Simulation summary

TcLi3O5 (space group P2_1/m, #11) by r2SCAN+rVV10 => heat of formation -1.84 eV atom⁻¹
TiRhAs (space group Pnma) by r²SCAN => heat of formation -0.97 eV atom⁻¹
ThRu2Si2 (space group I4/mmm) by r²SCAN => heat of formation -0.99 eV atom⁻¹
hafnium silicon selenide (space group P4/nmm, #129) by r²SCAN => heat of formation -1.10 eV atom⁻¹
Pd4SrCs (space group F-43m, #216) by r²SCAN => heat of formation -0.27 eV atom⁻¹
ZnBePoTe (space group Pmn2_1, #31) by r2SCAN+rVV10 => heat of formation -0.33 eV atom⁻¹
Tl2Zr3C2 (space group R-3m, #166) by r²SCAN => heat of formation -0.67 eV atom⁻¹
potassium dihydrogen vanadate (space group Fdd2, #43) by HSE06 => heat of formation -1.89 eV atom⁻¹
BePb6I14 (space group R3, #146), NSP calculation by rev-vdW-DF2 => heat of formation -0.58 eV atom⁻¹
calcium magnesium orthosilicate olivine by r²SCAN => heat of formation -3.22 eV atom⁻¹ [experiment: formation enthalpy = -2250 kJ/mol (monticellite, 298 K)]
CuYCaI6 (space group C2, #5) by r2SCAN+rVV10 => heat of formation -1.29 eV atom⁻¹
yttrium oxytelluride (space group P-3m1, #164) by r²SCAN => heat of formation -3.17 eV atom⁻¹
AcTlSi (space group Imma) by r²SCAN => heat of formation -0.46 eV atom⁻¹
In4Co2Sc3 (space group P-6, #174) by r²SCAN => heat of formation -0.40 eV atom⁻¹
InRh2La (space group Fm-3m, #225) by PBE => heat of formation -0.56 eV atom⁻¹
IrMgLa2 (space group Fm-3m, #225) by PBE => heat of formation -0.29 eV atom⁻¹
Pb2I3Br (space group R3m) by r2SCAN+rVV10 => heat of formation -0.76 eV atom⁻¹
Chevrel-phase Mo6AgS8 by r²SCAN => heat of formation -0.75 eV atom⁻¹
Ru2NaP2 (space group I4/mmm, #139) by r2SCAN+rVV10 => heat of formation -0.69 eV atom⁻¹
SbO5P (space group C2/c, #15) by LDA => heat of formation -2.08 eV atom⁻¹
ZnCu2GeO4 (space group P2/m, #10), NSP calculation by HSE06+D3 => heat of formation -1.19 eV atom⁻¹
NaNbF6 (space group R-3) by r²SCAN => heat of formation -3.36 eV atom⁻¹
CdTi2N (space group P6_3/mmc, #194) by r²SCAN => heat of formation -1.11 eV atom⁻¹
Sn4Cu3Mg4 (space group P-4m2, #115) by r²SCAN => heat of formation -0.13 eV atom⁻¹
Zn2Pd2Ac (space group I4/mmm, #139) by r²SCAN => heat of formation -0.67 eV atom⁻¹
Pb3HgF8 (space group Pm-3m) by r²SCAN => heat of formation -2.32 eV atom⁻¹
Cu5CsSe3 (space group Pmma, #51) by r²SCAN => heat of formation -0.42 eV atom⁻¹
LiCs2SbCl6 (space group Fm-3m, #225) by r2SCAN+rVV10 => heat of formation -1.86 eV atom⁻¹
LiMgFe4P4 (space group P-3m1) by r²SCAN => heat of formation -0.40 eV atom⁻¹
rubidium hydroxide (space group Cmc2_1, #36) by r2SCAN+rVV10 => heat of formation -1.45 eV atom⁻¹ [experiment: RbOH (P21/m): formation enthalpy = -418 kJ/mol (298.15 K)]
wolframite-type scandium tantalate (space group P2/c, #13) by r²SCAN => heat of formation -3.49 eV atom⁻¹
ZrHfO2 (space group P-6, #174) by r²SCAN => heat of formation -2.84 eV atom⁻¹